First-principles data

With r2SCAN, we obtain for interstitial N in alpha-quartz SiO2 [P3221] (charge +1, C1 symmetry, local vibrational mode: the only one, mainly a stretch of O-N) (remark: its lab check passed, but had no case like this) an isotope shift of the harmonic wavenumber (¹⁵N in place of ¹⁴N at the defect's N) of -28.0 cm-1 and an isotope shift of the harmonic wavenumber (¹⁸O in place of ¹⁶O at an O 1.21 Å from the defect's N) of -42.5 cm-1.
Calculations on W on Si's site in 3C-SiC [F-43m] with HSE06 yield a zero phonon line (hole capture at charge +1) of 1.12 eV, a relaxation energy (hole capture at charge +1) of 0.33 eV, a mean phonon energy (hole capture at charge +1) of 95 meV, a lower bound on the Huang Rhys factor (hole capture at charge +1) of 3.5, a classical barrier to nonradiative capture (hole capture at charge +1) of 0.47 eV and an emission peak if radiative (hole capture at charge +1) of 0.79 eV.
Calculations on an isolated neutral Co–La atom pair (lowest electronic state found, unrestricted calculation) with scalar-relativistic r²SCAN yield an expectation value of S² (0.3 Å apart) of 0.00, an expectation value of S² (0.35 Å apart) of 0.00, an expectation value of S² (0.4 Å apart) of 0.00, an expectation value of S² (0.45 Å apart) of 6.02, an expectation value of S² (0.5 Å apart) of 6.01 and an expectation value of S² (0.6 Å apart) of 1.01.
With PBEsol, we obtain for a (111) superlattice of perovskite SrTiO3 and CaTiO3 (3 and 1 cation planes in turn, stress-free, space group R3, pseudocubic axes a ≤ b ≤ c) (remark: not checked against measurements; functionals disagree on how polar it is; omits the quantum motion that keeps real SrTiO3 non-polar) a mean polar displacement of Ti along a of 0.069 Å, a mean polar displacement of Ti along b of 0.070 Å and a mean polar displacement of Ti along c of 0.069 Å.
With RPBE//rev-vdW-DF2, we obtain for H–P bond cleavage in adsorbed PH on Rh(111), leaving H* and P* (remark: the saddle is mainly another motion than the bond's breaking) an activation barrier from the adsorbed reactant of 0.33 eV.
With r²SCAN+rVV10//rev-vdW-DF2, we obtain for Cu(CF3C(O)CC(CF3)O)* → Cu* + CF3C(O)CC(CF3)O* on θ-CuAl2(001) (Al termination) (remark: this method puts whole depositions too far uphill; the surface itself rearranges) a reaction energy (each species adsorbed separately) of -0.35 eV.
Calculations on Cl in an interstitial position (Cl_i) in NbAl3 [I4/mmm] (tetragonal D0_22-ordered, space group I4/mmm (No. 139)) with PBEsol + defect scattering theory (remark: not checked against measurements; only the initial slope, as a whole at.% may add far less; may not be converged with the cell's size; another form has nearly the same energy) yield a residual resistivity in the dilute limit (averaged over directions) of 44.1 μΩ cm per at.%.
Calculations on gaseous Sb(SiMe3)2 (name: bis(trimethylsilyl)antimony) with B2GP-PLYP-D3(BJ)//ωB97X-D3(BJ) (remark: not checked against measurements; a ground state's spin is unsure) yield an adiabatic ionization energy of 7.14 eV.
With r²SCAN+rVV10, we obtain for the reaction TiCl4 → TiCl3* + Cl* (with one of the surface's OH pulled off it and onto the Ti, so that the unit has no bond to the surface) on Cu2O(100) with 5.6 bridging OH/nm² (model of native copper oxide) (1.43 nm² surface unit cell) a Bader charge of the reacting Cu atom at the transition state of 0.50 e, a Bader charge of the reacting O atom at the transition state of -1.19 e, a Bader charge of the reacting Ti atom at the transition state of 2.11 e and a Bader charge of the reacting Cl atom at the transition state of -0.61 e.
Calculations on the reaction Mo((CH3)3CN)* → Mo* + (CH3)3CN* on Si-terminated hexagonal MoSi2(10-11) with rev-vdW-DF2 (remark: this method puts whole depositions too far uphill) yield a reaction energy (each species adsorbed separately) of 0.50 eV.
With ωB97M-V/SMD//B3LYP-D4, we obtain for the aqueous cleavage of the Si-O bond of Si(CH2Cl)(OH)2-OSiH3 (a cluster model of a low-k film or a silane's monolayer) by HF with H3O⁺ (3 further explicit waters, etchant at 1 mol/L, its parts already together, associative path) (remark: this method missed its lab check) a Gibbs energy barrier at 25 °C (largest rise from the reactants or any minimum reached first) of 68.3 kJ/mol and a log10 of the Eyring rate per bond in s⁻¹ (25 °C, 1 mol/L of preassociated etchant) of 0.8.
Calculations on the reaction Ni(acac)* + F* → Ni vacancy + NiF(acac)(g) at a top Ni atom (originally bonded to 5 F) on NiF2(110) (1.20 nm² cell) with HSE06-D3(BJ)//r²SCAN+rVV10 (remark: not checked against measurements) yield a desorption energy of the etch product of 4.96 eV.
With rev-vdW-DF2, we obtain for Al(CH3)3* + MoF6* → Al(CH3)3F* + MoF5* on Mo(110) (remark: this method puts whole depositions too far uphill; an adsorbed state has a lower form, perhaps behind a barrier) a reaction energy (each species adsorbed separately) of -1.72 eV.
Calculations on gaseous SnMe3(NHtBu) (name: (tert-butylamido)trimethyltin) with ωB97M-V//ωB97X-D3(BJ) yield a change in the cation's energy on relaxing from the neutral's geometry of -0.58 eV.
With ωB97X-D3(BJ), we obtain for the transition state of the gas-phase ligand exchange Cu(acac)2 + SiH2Cl2 → CuH(acac) + SiHCl2OC(CH3)(CHC(CH3)(O)) (doublet path; acac: acetylacetonate) a Cu-O distance (breaking bond) of 2.00 Å, a Cu-O Mayer bond order (breaking bond) of 0.48, a Si-H distance (breaking bond) of 1.58 Å, a Si-H Mayer bond order (breaking bond) of 0.57, a Cu-H distance (forming bond) of 1.68 Å and a Cu-H Mayer bond order (forming bond) of 0.40.
With HSE06, we obtain for substitutional Ni (Ni_Si) in c-Si (charge -2, spin 1, about C3v symmetry, nucleus: Si with 4 Si at 2.36 Å, 5.9 Å from the atom with the most spin, mean of 6 alike) a net spin on the atom (in its Voronoi cell) of 0.022 electrons, a net s spin on the atom (in its PAW sphere) of 0.003 electrons, a net p spin on the atom (in its PAW sphere) of 0.008 electrons and a net d spin on the atom (in its PAW sphere) of 0.001 electrons.
Calculations on the decomposition of surface-bound Ru(CH3)F4 to surface-bound RuF4 and CH3 on aluminum-terminated RuAl(100) with optB88-vdW//rev-vdW-DF2 (remark: this method puts whole depositions too far uphill) yield a reaction energy (each species adsorbed separately) of -0.32 eV.
With LDA, we obtain for antipolar o-Hf0.5Zr0.5O2 (Pbca) containing 6.25% Al and 3.12% Ge on a cation basis plus compensating V_O on 1.56% of the O sublattice (zero stress, one Zr15Hf14Al2GeO63 special quasirandom structure (SQS)) (remark: not checked against measurements) a shortest edge of the pseudocubic cell of 4.951 Å, a middle edge of the pseudocubic cell of 4.981 Å and a longest edge of the pseudocubic cell of 5.158 Å.
Calculations on the Σ5 (310)[001] symmetric tilt coincidence-site-lattice boundary in CsCl-type IrAl with S occupying the Al site (energetically preferred site, 0.85 nm² of boundary area per solute atom) with r2SCAN yield a shortest S-Al distance from the solute of 2.19 Å, a shortest S-Ir distance from the solute of 2.26 Å, a Bader charge of the S solute of -1.05 e and a Voronoi volume of the S solute of 16.0 Å³.
Calculations on the gas-phase dissociative ionization e⁻ + Bi(NMe2) → Bi⁺ + NMe2 + 2 e⁻ with B2GP-PLYP-D3(BJ)//ωB97X-D3(BJ) (remark: not checked against measurements; a ground state's spin is unsure; an atom's spin-orbit lowering may be too small) yield a thermochemical threshold energy at 0 K of 8.84 eV.
With ωB97M-V//ωB97X-D3(BJ), we obtain for the gas-phase dissociative electron attachment e⁻ + SnMe2I → SnMeI⁻ + CH3 (remark: not checked against measurements) a thermochemical threshold energy at 0 K of 0.03 eV.
With r²SCAN + harmonic transition-state theory, we obtain for a Si dangling bond (backed by two Si and one Ge, a centre of the Pb family) near the interface of SiO2/Si0.75Ge0.25(001) strained to Si (0.9 Å into the Si0.75Ge0.25 from interface 1, total charge 0, reaction: Si• + H2 → Si-H + H) (remark: one path at one site in one model; the released atom ends up bonded, not free; only H's modes are counted; no tunnelling; the same calculation in HSE06 missed its lab check) a kinetic isotope effect on the forward rate, hydrogen over deuterium (at 125 °C) of 4.9 and a kinetic isotope effect on the forward rate, hydrogen over deuterium (at 400 °C) of 2.9.
With HISS, we obtain for P on the O site (P_O) in rocksalt MgO (net spin moment: 1 μB for charge 0, 0 μB for charge -1) (remark: such values missed their lab check) a vertical emission energy if radiative (electron capture at charge 0) of 2.87 eV, a vertical photoionization energy (electron release from charge -1) of 5.16 eV, a vertical emission energy if radiative (hole capture at charge -1) of 2.65 eV and a vertical photoionization energy (hole release from charge 0) of 4.94 eV.
With ωB97M-V/C-PCM//B3LYP-D4, we obtain for Si-N cleavage in SiH(NH2)2-NHSiH3 (cluster model of H-rich nitride or polysilazane, etchant: OH⁻, solvent: water) (microsolvated by 3 extra waters, 1 mol/L etchant, associative route, not the most favorable path found) (remark: this method missed its lab check; ωB97M-V's Si-N barriers are far below those from measured etch rates) a Gibbs energy barrier at 25 °C (largest rise from the reactants or any minimum reached first) of 64.7 kJ/mol.
With r2SCAN, we obtain for polar orthorhombic (Pca21) Hf0.5Zr0.5O2 with Mg on 3.12% of the cation sites and compensating vacancies on 1.56% of the O sites ((111) film at -2% biaxial strain, one quasi-random Zr16Hf15MgO63 cell, uniform polarization reversal with the polar and spacer layers swapping roles) (remark: not checked against measurements) a switching barrier of 43.2 meV per formula unit, an energy of the reversed state relative to the start, with the dopants left in place of 25.0 meV per formula unit and a spontaneous polarization (half the charge switched along c) of 51.0 μC/cm².
Calculations on H atom transfer from adsorbed Si3H8 to the Si-terminated Mo3Si(110) surface, leaving SiH3SiH2SiH2* with rev-vdW-DF2 (remark: this method missed its lab check; it probably has a faster way to split) yield an activation barrier from the adsorbed reactant of 0.17 eV and an energy of the transition state relative to the gas-phase reactant of -1.99 eV.
With PBEsol on HSE06 geometries, we obtain for the mean line of the regular Si atoms inside the amorphous SiO2 on the channel's lower face in a stack of ZrO2/SiO2 on Si(001) (remark: one small model of the interface; the frozen core made Si's shifts 12% too large in test molecules) a standard deviation over atoms of the initial-state Si 2p shift of 0.51 eV.
With harmonic transition-state theory on RPBE//rev-vdW-DF2, we obtain for F atom transfer from adsorbed SiCl2F2 to the Si-terminated CoSi2(111) surface, leaving SiCl2F* (remark: the reactant is unbound in this method, so this means little) a log10 of the forward rate constant in s⁻¹ (200 °C) of -2.1, a log10 of the forward rate constant in s⁻¹ (300 °C) of 0.4 and a log10 of the forward rate constant in s⁻¹ (400 °C) of 2.1.
With r²SCAN+rVV10, we obtain for a free-standing (101) slab of nonpolar orthorhombic (Pbcn) Hf0.5Zr0.5O2 with 8 cation layers (Miller indices referred to a 4.9 × 5.7 × 5.2 Å cell, alternating Hf and Zr planes, clean surface) (remark: not checked against measurements) an energy of the crystal that it was cut from relative to the bulk monoclinic (P21/c) phase of 131.9 meV per cation.
With r²SCAN+rVV10, we obtain for the reaction RuCp2 → Ru(C5H5)* + C5H5* (RuCp2 = bis(cyclopentadienyl)ruthenium) on clean Cu(111) (0.88 nm² surface unit cell) (remark: the saddle may be that of another motion) a Bader charge of the reacting Cu atom at the transition state of 0.09 e and a Bader charge of the reacting Ru atom at the transition state of 0.61 e.
With r²SCAN-D4/SMD//B3LYP-D4, we obtain for the aqueous cleavage of the B-F bond of [B(OH)3-F]⁻ by OH⁻ (3 further explicit waters, etchant at 1 mol/L, dissociative path) (remark: this method missed its lab check; the change with temperature is unreliable; continuum solvation is poor at so high a charge) a log10 of the Eyring rate per bond in s⁻¹ (80 °C, 1 mol/L of etchant) of 4.4.
With rev-vdW-DF2, we obtain for free-standing 2H-MoTe2 monolayer with an adsorbed Co atom (remark: the same atoms are lower as another defect; not checked against measurements) a formation energy when neutral (from hcp Co) of 2.80 eV.